Computed values

TeSe2 (No. 5) by the study of doping limits (r2SCAN+rVV10, against HSE06's band edges) -> lowest Fermi level attainable by p-type doping, referenced to the VBM -0.32 eV